DFT results

Task: estimate the DFT (r2SCAN) result for Pb₇SiO₁₆ (Immm).
Answer: mass density 9.07 g/cm³, energy relative to competing phases 93 meV/atom and atomisation energy per atom 4.04 eV atom⁻¹

Task: estimate the r2SCAN+rVV10 result for HgVO₃ (P1̄).
Answer: mass density 7.09 g/cm³, energy relative to competing phases -22 meV/atom and atomisation energy per atom 4.76 eV atom⁻¹